According to transition-state theory on optB88-vdW//r2SCAN+rVV10, bis(ethylcyclopentadienyl)ruthenium adsorbed on a full inhibitor layer of acetic acid (bound by AcOH + OH* → C2H3O2* + H2O; 0.7 per nm²) on methylated amorphous SiO2 as a model for SiOCH, with 2.8 Si–CH3 nm⁻² and 1.4 OH nm⁻² (lateral cell area 1.45 nm², under 10 Pa of gas) (remark: not checked against measurements; one patch of a glass that a learned potential made; the slab may have a lower form; with estimated vibrations) has a log10 θ_mol,eq (fractional, non-reactive) at 250 °C of -6.1.